{"formula": "orthorhombic Ta₂₄VW₇", "sg": "Fmmm", "case": "dilute limit of V doping", "xc": "r²SCAN", "dopant solution energy [eV]": 0.11, "dopant solution enthalpy ΔH_sol at the solid solubility limit [eV]": 0.37, "change in supercell volume induced by a single dopant atom [Å³]": -1.1, "binding energy of the impurity-vacancy pair [eV]": 0.08}
{"formula": "monoclinic Ag₂₄S₃₂Sb₇Ta", "sg": "Cm", "xc": "r2SCANh", "magnetization M [μ_B/atom]": 0.00}
{"formula": "orthorhombic HfOsSi", "sg": "Ima2", "xc": "r²SCAN", "crystal density [g cm⁻³]": 14.13, "formation energy with respect to competing phases [meV atom⁻¹]": -115, "E_coh [eV atom⁻¹]": 7.29, "electronic DOS g(E_F) [per eV per atom]": 0.26}
{"formula": "BaLa2ZnS5", "sg": "I4/mcm", "xc": "r²SCAN", "r2SCAN electronic dielectric constant": 6.26}
{"formula": "tetragonal barium magnesium disilicate(001) slab", "xc": "band alignment in G0W0 (on r2SCAN's bands)", "remark": "about 3.3 eV more on a face of like energy", "G0W0 ionization potential [eV]": 5.16, "EA (G0W0) [eV]": -2.43, "G0W0 valence band offset (hole barrier) from CdTe at the most stable surface [eV]": -1.14, "lower of the electron and hole barriers from CdTe (G0W0) [eV]": -1.14}
{"formula": "trigonal As₂MgO₆", "sg": "P3̄1m", "xc": "HSE06", "magnetization M [μ_B/atom]": 0.00}
{"formula": "orthorhombic zinc tin nitride", "sg": "Pmc2₁", "xc": "r²SCAN", "bulk modulus B_0 [GPa]": 153}
{"formula": "orthorhombic TiZn₄", "sg": "Imma", "xc": "PBEsol", "bulk modulus B_0 [GPa]": 110}
{"formula": "rhombohedral ClPb₂Sb(0001) slab", "sg": "R3̄m", "xc": "r²SCAN", "surface formation energy [J/m²]": 0.21}
{"formula": "orthorhombic AlPt₂", "sg": "Pmma", "case": "boron in an interstitial position", "xc": "r²SCAN", "interstitial boron binding energy [eV]": -0.60, "relaxation volume of one B interstitial [Å³]": 11.9, "change in total cell magnetisation on addition of one boron atom [μB]": 0.00}
{"formula": "monoclinic AsBi₃Te₂", "sg": "C2/c", "xc": "HSE06", "theoretical E_gap [eV]": 0.00}
{"formula": "orthorhombic NS₄Sc₅", "sg": "Immm", "xc": "r2SCAN+rVV10", "elongation of the Wulff shape": 1.04, "equilibrium crystal shape (ECS) flatness": 1.012, "area fraction of the dominant facet family in the Wulff shape [%]": 64, "area-averaged γ of the equilibrium crystal shape (ECS) [J/m²]": 0.80, "E_form (5 nm NP) [eV atom⁻¹]": -1.969, "Wulff shape sphericity Ψ": 0.81}